Calculated properties

Within r2SCAN+rVV10, a surface O atom (bonded to O and 3 Hf; 2.5 Å below the adsorbate-free surface's top heavy atom; one of 2 alike) beside reacted XeF2 (split into Xe (with no bond to the surface) and 2 × F (on Hf)) on hydroxylated m-HfO₂(1̄11) with 2.3 terminal OH, 2.3 bridging OH and 2.3 H₂O per nm² (coverage 0.76 per nm²) (remark: other products may be lower) is found to have an O–O bond length of 1.48 Å, a d_min(O–Hf) of 2.17 Å and a longest O–Hf bond of 2.60 Å.